tetragonal titanium(IV) oxide (TiO$_2$) in I4$_1$/amd, brittle cleavage parallel to the (001) crystallographic plane, anatase structure, cleaved between atomic planes 1.58 Å apart, O-terminated on both faces; r²SCAN (remark: not checked against measurements); relaxed work of separation W$_{sep}$ in the 1×1 surface cell (both surfaces combined) 2.35 J m⁻²; rigid decohesion energy (sum over both surfaces, no relaxation) 2.69 J m⁻²; σ$_{max}$ of the rigid traction–separation curve 25.0 GPa; displacement jump at peak traction 0.36 angstrom; unrelaxed work of separation per bond broken 1.20 eV
Rh in Fm-3m, cleavage through a sheet of La on Rh sites in the (111) plane, 4.0 La per nm² or 1 per 4 primitive cells of the plane, neutral cell, cut between atomic planes 2.19 Å apart; RPBE on rescaled r2SCAN geometries (remark: not checked against measurements; may be of another magnetic state); Griffith work of fracture after relaxation (both fracture surfaces together) 1.99 J m⁻²